Simulation summary

monoclinic HfO2 (space group P21/c), C on O's site next to Ta on Hf's site, charge -1, at a 4-fold site of O, C1 symmetry by r2SCAN meta-GGA => bond length C-Ta (at the defect) 1.959 Å, net spin moment 0 μB